Simulation summary

CuInS2SeSr (#36) by r²SCAN => nearest-neighbor distance averaged over Se atoms 2.529 angstrom
BaLi2SSe3Si (#8) by GGA-PBEsol => nearest-neighbor distance averaged over Se atoms 2.285 angstrom